Simulation summary

crystal, system, theory, remark, result
gaseous CoCp(PMe3), name: (cyclopentadienyl)(trimethylphosphine)cobalt, r2SCAN-D4//ωB97X-D3(BJ), not checked against measurements; more diffuse functions might bind the anion more; the ion is at best metastable; a dipole-bound anion wouldn't show in this basis, AEA 0.15 eV
reaction Rh(cod)(Cp)* → Rh(cod)* + (Cp)* on Rh(211) precovered with 11.2 H per nm², "1.78 nm² cell, cod: 1,5-cyclooctadiene", RPBE//rev-vdW-DF2, "the barrier may be too high, as the path starts above the reactants' lowest state", "transition-state level on the energy profile, with the gas-phase reactant as zero 1.78 eV; transition-state energy relative to that on the clean surface, both referenced to the gas phase 1.50 eV"
reaction Hf(N(CH3)2)2(NH3)* → Hf(HN(CH3)2)(N(CH3)2)(NH2)* on Hf/N-terminated HfN(100), -, harmonic transition-state theory on optB88-vdW//rev-vdW-DF2, the same calculation in rev-vdW-DF2 missed its lab check on barriers; further bonds break past the saddle, decadic logarithm of the forward rate coefficient in s⁻¹ at 200 °C 2.9; decadic logarithm of the forward rate coefficient in s⁻¹ at 300 °C 4.5; decadic logarithm of the forward rate coefficient in s⁻¹ at 400 °C 5.7; common logarithm of the rate constant of the back reaction in s⁻¹ at 300 °C 4.8
amorphous In-Ga-Zn-O (In:Ga:Zn = 3:1:2), "O atom (neighbours In at 2.09 Å (which has 5 O), In at 2.10 Å (5 O), In at 2.15 Å (5 O)), non-defective cell, melt-quench realization 6, spectrum broadened by 1 eV, photon energies calibrated using the experimental ZnO peak", r2SCAN with half a core hole, such values missed their lab check; a learned potential made the glass, rising-edge energy at 0.25 Mb in the O K-edge absorption spectrum 531.11 eV; O K-edge XAS centroid (528–548 eV) 538.16 eV; energy position of peak 1 of 4 in the O K-edge X-ray absorption near-edge structure 532.7 eV; O K-edge NEXAFS peak energy (2nd peak out of 4) 535.2 eV; energy position of peak 3 of 4 in the O K-edge absorption spectrum 538.6 eV; position of the 4th of 4 absorption peaks at the O K edge 545.3 eV